First-principles data

* melt-quenched amorphous InGaZnO$_{4}$ (quench rate 270 K/ps), O atom (neighbours Zn at 1.89 Å (which has 4 O), Zn at 1.97 Å (5 O), In at 2.09 Å (6 O)), melt-quench model no. 2, without defects, 1 eV smearing, energy calibration from the experimental ZnO peak position: LAK with a full core hole on r2SCAN geometries (remark: not checked against measurements; a learned potential made the glass) peak cross-section of the O K-edge absorption (1st of 3 peaks) 0.81 Mb, peak cross-section of the O K-edge absorption (2nd of 3 peaks) 0.89 Mb, peak cross-section of the O K-edge absorption (3rd of 3 peaks) 0.39 Mb